Calculated properties

According to DFT (r2SCAN), Rh2YB [Cmcm] has a real permittivity ε′ at 633 nm of 1.2 and an imaginary permittivity ε″ at 633 nm of 22.
At the DFT (r2SCAN) level, Cu5Ge2 [R-3m] shows a real permittivity ε′ at 633 nm of -9.0 and an imaginary permittivity ε″ at 633 nm of 2.9.
According to DFT (r2SCAN), ordered MgIn2.5Ga0.5 [Cmcm] has a real permittivity ε′ at 633 nm of -39 and an imaginary permittivity ε″ at 633 nm of 22.
At the DFT (r2SCAN) level, Chevrel-phase Mo6SmSe8 shows a real permittivity ε′ at 633 nm of 19 and an imaginary permittivity ε″ at 633 nm of 11.
At the r²SCAN+U level, Mn2PrBaO5 [P4/mmm] shows a real permittivity ε′ at 633 nm of 3.5 and an imaginary permittivity ε″ at 633 nm of 0.19.
At the DFT (r2SCAN) level, GaRu3Sc2 [R-3m] shows a real permittivity ε′ at 633 nm of -7.1 and an imaginary permittivity ε″ at 633 nm of 26.
According to DFT (r2SCAN), Sr2RhGa2 [C2/m] has a real permittivity ε′ at 633 nm of -5.9 and an imaginary permittivity ε″ at 633 nm of 14.
According to DFT (r2SCAN), Ga6Pu [P4/nbm] has a real permittivity ε′ at 633 nm of 4.5 and an imaginary permittivity ε″ at 633 nm of 30.
At the DFT (r2SCAN) level, MoNb3 [Fm-3m] shows a real permittivity ε′ at 633 nm of -2.7 and an imaginary permittivity ε″ at 633 nm of 22.
At the r²SCAN+rVV10 level, SnSbSe4 [C2/m] shows a real permittivity ε′ at 633 nm of 10 and an imaginary permittivity ε″ at 633 nm of 3.6.
According to DFT (r2SCAN), CuPd2W [P4/mmm] has a real permittivity ε′ at 633 nm of -0.89 and an imaginary permittivity ε″ at 633 nm of 27.
At the DFT (r2SCAN) level, Ga2Ag [P4/mmm] shows a real permittivity ε′ at 633 nm of -12 and an imaginary permittivity ε″ at 633 nm of 25.
According to DFT (r2SCAN), Sc3Rh4Cu [R-3m] has a real permittivity ε′ at 633 nm of -4.0 and an imaginary permittivity ε″ at 633 nm of 16.
At the DFT (r2SCAN) level, Rh2TaGa [I4/mmm] shows a real permittivity ε′ at 633 nm of 16 and an imaginary permittivity ε″ at 633 nm of 21.
According to DFT (r2SCAN), YSi3 [I4/mmm] has a real permittivity ε′ at 633 nm of -3.0 and an imaginary permittivity ε″ at 633 nm of 33.
According to DFT (r2SCAN), IrPt2B2 [C2/m] has a real permittivity ε′ at 633 nm of 0.69 and an imaginary permittivity ε″ at 633 nm of 19.
At the DFT (r2SCAN) level, Sc3Hf4ZrN8 [R-3m] shows a real permittivity ε′ at 633 nm of -8.3 and an imaginary permittivity ε″ at 633 nm of 1.0.
At the DFT (r2SCAN) level, Zn7Co [Fm-3m] shows a real permittivity ε′ at 633 nm of -7.3 and an imaginary permittivity ε″ at 633 nm of 36.
At the DFT (r2SCAN) level, Ca3PtGa3 [C2/m] shows a real permittivity ε′ at 633 nm of -6.8 and an imaginary permittivity ε″ at 633 nm of 15.
According to DFT (r2SCAN), GaIrTi2 [F-43m] has a real permittivity ε′ at 633 nm of 21 and an imaginary permittivity ε″ at 633 nm of 31.
At the DFT (r2SCAN) level, In6La5Sr [Immm] shows a real permittivity ε′ at 633 nm of -4.6 and an imaginary permittivity ε″ at 633 nm of 25.
At the DFT (r2SCAN) level, ordered LaZn2Ge0.5Si1.5 [P-4m2] shows a real permittivity ε′ at 633 nm of 0.49 and an imaginary permittivity ε″ at 633 nm of 28.
According to DFT (r2SCAN), V5Mn4Rh [P4/mmm] has a real permittivity ε′ at 633 nm of 0.87 and an imaginary permittivity ε″ at 633 nm of 20.
According to DFT (r2SCAN), La2Ir2Si2B [C2/m] has a real permittivity ε′ at 633 nm of 7.4 and an imaginary permittivity ε″ at 633 nm of 14.